| Compound | Case | Functional | Remark | Thermodynamic charge-state transition energy (+1/0) from the valence band top of Si₀.₂₅Ge₀.₇₅ [eV] |
|---|---|---|---|---|
| vacancy on the Ge site near the interface of SiO₂ and relaxed Si₀.₂₅Ge₀.₇₅ (001) | 2.1 Å into the Si0.25Ge0.75 from interface 2, at a site bonded to 2 Ge + 2 Si | TASK | one site in one model; one charge is only metastable; not converged with the cell's size; the same calculation in HSE06 missed its lab check | -0.38 |